Computed values

clean Ru(0001), surface Ru atom (bonded to 9 Ru, and to F and Mo of the adsorbate; level with the adsorbate-free surface's top heavy atom) beside intact adsorbed MoF6, adsorbate coverage of 0.99 per nm²
functional: r²SCAN on r²SCAN+rVV10 geometries
remark: at best metastable, as a reacted form is lower
Bader charge on Ru in the ground state: 0.11 e
Bader charge on Ru in the core-hole state, including the charge of the hole: -0.19 e